Calculated properties

r2SCAN on r2SCAN+rVV10 geometries run on OH-terminated α-cristobalite SiO2(101) bearing 4.9 single Si–OH groups per square nanometer, C atom (in C2H6NSb; bonded to 3 H and N; one of 2 alike) of the adsorbed product of the step O-Sb(NMe2)2* + H → O-Sb(NMe2)* + HNMe2 (earlier: Sb(NMe2)3 binds at O-H and loses NMe2 as HNMe2), adsorbate coverage of 0.61 per nm² (remark: the product may have lower forms; less sure, as electrons probably drifted into a level that the hole pulls down) finished: Bader charge on core-ionised C, counting the hole's positive charge = -0.73 e, change in adsorbate Bader electron population from the ground state to the core-hole state (overestimates electron transfer) = 0.09
r2SCAN ΔSCF on r2SCAN+rVV10 geometries run on bare (-111) surface of monoclinic HfO2, N atom (bonded to 2 N, and to Hf of the surface) of intact adsorbed benzotriazole, adsorbate coverage of 0.76 per nm² (remark: its lab check passed, but had no case like this; at best metastable, as a reacted form is lower; less sure, as electrons probably drifted into a level that the hole pulls down) finished: N 1s core-level binding energy (CLBE, from the surface's pre-adsorption vacuum level, aligned to one measured peak) = 407.06 eV